Calculated properties

Q: What does r²SCAN give for Pa2Am4O11 (C2)?
A: The electron effective mass is 6.80 m0.